[DFT (r2SCAN)] BaNi9As5 in P63/mmc, dilute Cu solute (remark: it replaces Ni): heat of solution ΔH_sol at the solubility limit = -0.01 eV, volume change = 1.8 Å³ per solute atom
[DFT (r2SCAN)] Ba2IrO4 in I4/mmm, silicon dissolved at low concentration (remark: it replaces Ir): heat of solution ΔH_sol at the solubility limit = 2.02 eV, volume change = 8.0 Å³ per solute atom
[DFT (r2SCAN)] LaRu2As2 in I4/mmm, copper dissolved at low concentration (remark: it replaces Ru): heat of solution ΔH_sol at the solubility limit = 1.06 eV, volume change = -1.3 Å³ per solute atom
[DFT (r2SCAN)] HfCoSi in Pnma, manganese dissolved at low concentration (remark: it replaces Co): heat of solution ΔH_sol at the solubility limit = 0.34 eV, volume change = 2.8 Å³ per solute atom, magnetic moment of the solute atom = -2.5 μ_B
[DFT (r2SCAN)] FeNi8 in I4/mmm, copper dissolved at low concentration (remark: it replaces Ni): heat of solution ΔH_sol at the solubility limit = 0.28 eV, volume change = 0.9 Å³ per solute atom
[DFT (r2SCAN)] AlTi7N8 in Fm-3m, dilute Si solute (remark: it replaces Al): heat of solution ΔH_sol at the solubility limit = 1.62 eV, volume change = -1.2 Å³ per solute atom
[DFT (r2SCAN)] Pd2Si in P-62m, gold dissolved at low concentration (remark: it replaces Pd): heat of solution ΔH_sol at the solubility limit = -0.04 eV, volume change = 2.8 Å³ per solute atom
[DFT (r2SCAN)] ErMnNi4 in F-43m, scandium dissolved at low concentration (remark: it replaces Er; 4f moments left out): heat of solution ΔH_sol at the solubility limit = -0.02 eV, volume change = -3.9 Å³ per solute atom, magnetic moment of the solute atom = -0.1 μ_B